Hf₆S₁₀SeTe, 2D sheet by r2SCAN => E_vac − E_VBM 6.0 eV
tetragonal ILiO₄ in I4₁/a, tetragonal, 2D sheet, 5-layer-thick film by PBE+D3(BJ) => nearest-neighbor distance averaged over all atoms 1.840 angstrom, z_max − z_min of the atomic positions 14.35 angstrom, average spacing between neighboring layers 3.050 angstrom
HfSn2 in P6222 by PET-MAD-S 1.6 (machine-learned potential) => mean atomic volume 22 A^3/atom
trigonal AlAs₃GaIn in P3m1, trigonal by PET-OMat-S (machine-learned potential) => compression modulus 57 GPa